monoclinic InGaAl4Sb2As4 (Cm); HSE06; formation energy referenced to the Cm phases of InGaAl4Sb6 and InGaAl4As6 25.73 meV/atom